Pm-3m TiRu(110) on P63/mmc Pt2Si3(0001), fit 2 / r²SCAN+rVV10 / ideal work of separation (W$_{sep}$) 4.01 J/m2 / shortest interatomic distance across the interface 2.33 angstrom / work function of TiRu minus that of Pt$_2$Si$_3$ 0.240 eV
P63/mmc Re(10-10) on Im-3m W(110) / r²SCAN+rVV10 / ideal work of separation (W$_{sep}$) 5.95 J/m2 / shortest interatomic distance across the interface 2.45 angstrom / work function of Re minus that of W -0.183 eV
MAX-phase Ti$_2$AlN(0001) deposited on hexagonal Nb$_4$AlC$_3$(0001) / r²SCAN+rVV10 / ideal work of separation (W$_{sep}$) 4.75 J/m2 / shortest interatomic distance across the interface 2.68 angstrom / work function of Ti$_2$AlN minus that of Nb$_4$AlC$_3$ 0.303 eV
LaAlO$_3$(10$\bar{1}$4) (rhombohedral perovskite type) covered by Ta(110) / r²SCAN+rVV10 (remark: this method failed a lab check: a work of adhesion's change between two substrates) / separation work 2.05 J/m2 / work of adhesion (capped at twice the metal surface energy) 2.05 J/m2 / θ$_c$ 106 deg
cubic CdS(110) deposited on hexagonal Ba$_4$Ta$_2$O$_9$(10$\bar{1}$0) / r²SCAN+rVV10 / ideal work of separation (W$_{sep}$) 0.656 J/m2 / shortest interatomic distance across the interface 2.16 angstrom / interface dipole (ID) 1.90 eV
tetragonal TaO$_2$(110) deposited on β-Ta$_2$N(11$\bar{2}$$\bar{1}$) / r²SCAN+rVV10 / ideal work of separation (W$_{sep}$) 2.48 J/m2 / shortest interatomic distance across the interface 2.00 angstrom / work function of TaO$_2$ minus that of Ta$_2$N -0.885 eV
tetragonal TaMoN(001) deposited on orthorhombic Sc$_2$Se$_3$(001) / r²SCAN+rVV10 (remark: this method failed a lab check: work of separation) / ideal work of separation (W$_{sep}$) 0.814 J/m2
cubic Ca$_3$SnO(110) deposited on rock-salt LiI(110), coincidence cell 2 / r²SCAN+rVV10 / ideal work of separation (W$_{sep}$) 0.471 J/m2 / shortest interatomic distance across the interface 2.68 angstrom / interface dipole (ID) 0.372 eV
Fm-3m YP(100) on R-3m CaCN2(01-12) / r²SCAN+rVV10 (remark: this method failed a lab check: work of separation) / ideal work of separation (W$_{sep}$) 0.653 J/m2
Pnma BiF3(101) on Pnma YF3(101) / r²SCAN+rVV10 / ideal work of separation (W$_{sep}$) 1.32 J/m2 / shortest interatomic distance across the interface 2.30 angstrom / interface dipole (ID) 0.0917 eV
Im-3m W(100) on Pca21 ZrO2(100) / r²SCAN+rVV10 (remark: this method failed a lab check: work of separation) / ideal work of separation (W$_{sep}$) 2.78 J/m2
LaAlO$_3$(11$\bar{2}$0) (rhombohedral perovskite type) covered by Rh(111) / r²SCAN+rVV10 (remark: this method failed a lab check: a work of adhesion's change between two substrates) / separation work 1.44 J/m2 / work of adhesion (capped at twice the metal surface energy) 1.44 J/m2 / θ$_c$ 117 deg
monoclinic AlGa$_3$N$_4$(010) [wurtzite (11-20)] deposited on rhombohedral MnTiO$_3$(01$\bar{1}$2) / r²SCAN+rVV10 / ideal work of separation (W$_{sep}$) 2.73 J/m2 / shortest interatomic distance across the interface 1.82 angstrom / interface dipole (ID) 0.391 eV
tetragonal ZnSnP$_2$(110) deposited on cubic Si(110) / r²SCAN+rVV10 / ideal work of separation (W$_{sep}$) 2.70 J/m2 / shortest interatomic distance across the interface 2.26 angstrom / interface dipole (ID) -0.192 eV
orthorhombic PtSi(100) deposited on trigonal CaMg$_2$As$_2$(0001) / r²SCAN+rVV10 (remark: this method failed a lab check: work of separation) / ideal work of separation (W$_{sep}$) 1.74 J/m2
antiperovskite Ti$_3$AlN(110) deposited on cubic Mo$_3$Ga(110), coincidence cell 2 / r²SCAN+rVV10 / ideal work of separation (W$_{sep}$) 4.82 J/m2 / shortest interatomic distance across the interface 2.45 angstrom / work function of Ti$_3$AlN minus that of Mo$_3$Ga -0.495 eV
cubic Lu$_2$O$_3$(110) deposited on ferroelectric orthorhombic HfO$_2$(110) / r²SCAN+rVV10 / ideal work of separation (W$_{sep}$) 3.48 J/m2 / shortest interatomic distance across the interface 2.08 angstrom / interface dipole (ID) -0.950 eV
tetragonal WO$_3$(001) deposited on antifluorite Na$_2$O(110) / r²SCAN+rVV10 / ideal work of separation (W$_{sep}$) 0.433 J/m2 / shortest interatomic distance across the interface 2.23 angstrom / interface dipole (ID) 2.00 eV
Pnma NiSi(011) on P63/mmc La(0001) / r²SCAN+rVV10 / ideal work of separation (W$_{sep}$) 3.23 J/m2 / shortest interatomic distance across the interface 2.80 angstrom / work function of NiSi minus that of La 1.44 eV
tetragonal Hf$_2$Ge(211) deposited on cubic RbF(100) / r²SCAN+rVV10 (remark: this method failed a lab check: work of separation) / ideal work of separation (W$_{sep}$) 0.796 J/m2
trirutile MgTa$_2$O$_6$(100) deposited on rock-salt CdO(100) / r²SCAN+rVV10 / ideal work of separation (W$_{sep}$) 0.769 J/m2 / shortest interatomic distance across the interface 1.88 angstrom / interface dipole (ID) 2.63 eV
orthorhombic Pd$_7$Se$_4$(010) deposited on hexagonal Ru(0001) / r²SCAN+rVV10 / ideal work of separation (W$_{sep}$) 3.00 J/m2 / shortest interatomic distance across the interface 2.41 angstrom / work function of Pd$_7$Se$_4$ minus that of Ru 0.0543 eV
Pm-3m SrTiO3(110) on I-42d CuGaSe2(110) / r²SCAN+rVV10 / ideal work of separation (W$_{sep}$) 1.06 J/m2 / shortest interatomic distance across the interface 1.89 angstrom / interface dipole (ID) -1.21 eV
cubic SrN$_2$O$_6$(100) deposited on orthorhombic BaTiO$_3$(100) / r²SCAN+rVV10 / ideal work of separation (W$_{sep}$) 0.655 J/m2 / shortest interatomic distance across the interface 2.09 angstrom / interface dipole (ID) 0.776 eV
fcc Ni(111) deposited on rhombohedral YOF(0001) / r²SCAN+rVV10 (remark: this method failed a lab check: work of separation) / ideal work of separation (W$_{sep}$) 0.553 J/m2
cubic MgPd(110) deposited on rutile IrO$_2$(100) / r²SCAN+rVV10 / ideal work of separation (W$_{sep}$) 3.39 J/m2 / shortest interatomic distance across the interface 2.07 angstrom / work function of MgPd minus that of IrO$_2$ -1.93 eV
Pm-3m Ni3Ge(111) on P63/mmc MoSe2(0001) / r²SCAN+rVV10 (remark: this method failed a lab check: work of separation) / ideal work of separation (W$_{sep}$) 0.918 J/m2
Pm-3m YB6(111) on P-421c Pd4S(100) / r²SCAN+rVV10 / ideal work of separation (W$_{sep}$) 3.45 J/m2 / shortest interatomic distance across the interface 2.16 angstrom / work function of YB$_6$ minus that of Pd$_4$S -0.751 eV
TiO$_2$(112) (I4$_1$/amd) deposited on pyrochlore La$_2$Sn$_2$O$_7$(100) / r²SCAN+rVV10 / ideal work of separation (W$_{sep}$) 1.46 J/m2 / shortest interatomic distance across the interface 1.87 angstrom / interface dipole (ID) 1.16 eV
cubic SiGe(110) deposited on cubic IrP$_3$(110) / r²SCAN+rVV10 / ideal work of separation (W$_{sep}$) 2.51 J/m2 / shortest interatomic distance across the interface 2.34 angstrom / interface dipole (ID) 0.377 eV
C-type Pr$_2$O$_3$(110) deposited on tetragonal CuGaS$_2$(101) / r²SCAN+rVV10 / ideal work of separation (W$_{sep}$) 1.16 J/m2 / shortest interatomic distance across the interface 1.81 angstrom / interface dipole (ID) -1.83 eV
monoclinic TaTe$_2$(20$\bar{1}$) deposited on fcc Co(110) / r²SCAN+rVV10 / ideal work of separation (W$_{sep}$) 1.41 J/m2 / shortest interatomic distance across the interface 2.44 angstrom / work function of TaTe$_2$ minus that of Co 0.204 eV